[HSE] Fe2Co3, (0001)-oriented slab, approximately 8 Å thick, {111} in cubic notation, with nickel replacing the outermost cobalt: total magnetic moment per atom = 2.19 Bohr magnetons per atom
[GGA-PBEsol] TaNbCrFe [P4mm, no. 99], (110) face, 4.3 Å thin film: total magnetic moment per atom = 0.36 Bohr magnetons per atom
[DFT-LDA] Sb2CrS6 [C2/m], sheet, 2 layers: total magnetic moment per atom = 0.24 Bohr magnetons per atom
[r2SCAN+rVV10] CaCrO3 [Pnma], (001) surface, 5.2 Å film (remark: not the ground state): total magnetic moment per atom = 0.40 Bohr magnetons per atom